DFT results

(001)-oriented polar orthorhombic Hf0.5Zr0.5O2 (space group Pca2_1) between short-circuited (110)-oriented aluminum electrodes, 8 cation planes in the ordered alloy film, lattice mismatch taken up by straining the fcc aluminum, sharp-interface monodomain model, polarization relative to the cubic fluorite parent
functional: r²SCAN+rVV10
remark: this method missed its lab check; the electrode is strained by up to 6.9%; an electrode reconstructed; includes any change in the interface's bonding
ferroelectric modulation of the electron barrier height (polarisation away from minus towards the electrode): -0.41 eV
effective electrode screening length (λ_eff): -0.031 angstrom

(0001)-oriented wurtzite AlN between shorted (111)-oriented platinum electrodes, 8 cation planes thick, fcc Pt strained to fit the film, abrupt single-domain model, with 1 N removed and 1 O added for each outermost cation at its top interface, at the top electrode
functional: LDA on r²SCAN+rVV10 geometries
remark: the same calculation in r2SCAN+rVV10 missed its lab check; an electrode reconstructed; includes any change in the interface's bonding
ferroelectric modulation of the electron barrier height (polarisation away from minus towards the electrode): 1.87 eV

a shorted capacitor of wurtzite Ga0.67Sc0.33N (0001) between B-ended ZrB2(0001) electrodes, 8 cation planes thick, ordered alloy with zigzag chains of the rarer cation, AlB2-type ZrB2 strained to fit the film, abrupt single-domain model
functional: RPBE on r²SCAN+rVV10 geometries
remark: the same calculation in r2SCAN+rVV10 missed its lab check; includes any change in the interface's bonding
ferroelectric modulation of the electron barrier height (polarisation away from minus towards the electrode): -0.91 eV

(0001)-oriented wurtzite Al0.86B0.14N between shorted (111)-oriented platinum electrodes, 8 cation layers thick, ordered alloy with minority cations in zigzag chains, fcc Pt strained to match the film, abrupt interfaces, single domain
functional: LDA on r²SCAN+rVV10 geometries
remark: the same calculation in r2SCAN+rVV10 missed its lab check; an electrode reconstructed; includes any change in the interface's bonding
ferroelectric modulation of the electron barrier height (polarisation away from minus towards the electrode): 0.06 eV

TiN/o-Hf0.5Zr0.5O2/TiN stack in short circuit ((001)-oriented Pca2_1 film, Ti-terminated (111) electrodes), 8 cation planes thick, ordered alloy, rock-salt TiN strained to fit the film, abrupt single-domain model, polarization counted from cubic fluorite, with Nb in place of the metal of the electrode's first plane at its top interface, at the top electrode
functional: spin-polarized r²SCAN+rVV10 on geometries relaxed without spin
remark: the same calculation in r2SCAN+rVV10 missed its lab check; includes any change in the interface's bonding
ferroelectric modulation of the electron barrier height (polarisation away from minus towards the electrode): -0.84 eV

polar orthorhombic Hf0.5Zr0.5O2(111) thin film (space group Pca2_1) with rhodium (111) top and bottom electrodes shorted together, 6 cation planes thick, ordered alloy, fcc Rh strained to fit the film, abrupt single-domain model, polarization counted from cubic fluorite, with 1/2 O removed for each outermost cation at its top interface, at the bottom electrode
functional: r²SCAN+rVV10
remark: this method missed its lab check; includes any change in the interface's bonding
ferroelectric modulation of the electron barrier height (polarisation away from minus towards the electrode): -0.16 eV
effective electrode screening length (λ_eff): -0.021 angstrom

a shorted capacitor of polar (Pca21) Hf0.5Zr0.5O2 (001) on Ti-ended TiN(111) and under Mo(110), 8 cation planes thick, ordered alloy, rock-salt TiN and bcc Mo strained to fit the film, abrupt single-domain model, polarization counted from cubic fluorite, at the bottom electrode
functional: TASK on r²SCAN+rVV10 geometries
remark: the same calculation in r2SCAN+rVV10 missed its lab check; includes any change in the interface's bonding
ferroelectric modulation of the electron barrier height (polarisation away from minus towards the electrode): 0.74 eV

(001)-oriented polar orthorhombic Hf0.5Zr0.5O2 (space group Pca2_1) between short-circuited (110)-oriented molybdenum electrodes, 8 cation planes thick, ordered alloy, bcc Mo strained to fit the film, abrupt single-domain model, polarization counted from cubic fluorite, with 1 O removed for each outermost cation at its top interface, at the top electrode
functional: RPBE on r²SCAN+rVV10 geometries
remark: the same calculation in r2SCAN+rVV10 missed its lab check; includes any change in the interface's bonding
ferroelectric modulation of the electron barrier height (polarisation away from minus towards the electrode): 0.77 eV

a shorted capacitor of polar (Pca21) Hf0.5Zr0.5O2 (111) between Ru(0001) electrodes, 6 cation planes thick, ordered alloy, hcp Ru strained to fit the film, abrupt single-domain model, polarization counted from cubic fluorite, with Hf in place of all the outermost cations at its top interface, at the bottom electrode
functional: RPBE on r²SCAN+rVV10 geometries
remark: the same calculation in r2SCAN+rVV10 missed its lab check; includes any change in the interface's bonding
ferroelectric modulation of the electron barrier height (polarisation away from minus towards the electrode): -0.21 eV

(001)-oriented polar orthorhombic HfO2 (space group Pca2_1) between short-circuited (110)-oriented tungsten electrodes, 8 cation planes thick, bcc W strained to fit the film, abrupt single-domain model, polarization counted from cubic fluorite, with 1/2 H added for each outermost cation at its top interface, at the bottom electrode
functional: PBEsol on r²SCAN+rVV10 geometries
remark: the same calculation in r2SCAN+rVV10 missed its lab check; includes any change in the interface's bonding
ferroelectric modulation of the electron barrier height (polarisation away from minus towards the electrode): -0.43 eV

IrO2/o-Hf0.5Zr0.5O2/IrO2 stack in short circuit ((001)-oriented Pca2_1 film, O-terminated (100) electrodes), 8 cation planes thick, ordered alloy, rutile IrO2 strained to fit the film, abrupt single-domain model, polarization counted from cubic fluorite, with 1/2 O removed and 1/2 F added for each outermost cation at its top interface, at the bottom electrode
functional: r²SCAN+rVV10
remark: this method missed its lab check; an electrode reconstructed; includes any change in the interface's bonding
ferroelectric modulation of the electron barrier height (polarisation away from minus towards the electrode): 2.08 eV
effective electrode screening length (λ_eff): 0.275 angstrom

(0001)-oriented wurtzite Zn0.67Mg0.33O between shorted (110)-oriented molybdenum electrodes, thickness 8 cation planes, ordered alloy, minority cation in zigzag chains, electrode bcc Mo strained to match the film, single polar domain
functional: PBEsol on r²SCAN+rVV10 geometries
remark: the same calculation in r2SCAN+rVV10 missed its lab check; the electrode is strained by up to 5.3%; an interface reacted; carriers spilled into the film in r2SCAN+rVV10, so barriers and fields reflect a pinned band edge, not the interface; includes any change in the interface's bonding
ferroelectric modulation of the electron barrier height (polarisation away from minus towards the electrode): -0.52 eV